PET-OMat-S (machine-learned potential) predicts that HfTi₄N₅(010) surface (Immm, orthorhombic) (6.4 Å slab) has a surface energy of 1.10 J m⁻².
GGA-PBEsol gives Sr₃MnN₃(0001) surface (P6₃/m, hexagonal) (10.4 Å slab) a surface energy of 0.64 J m⁻².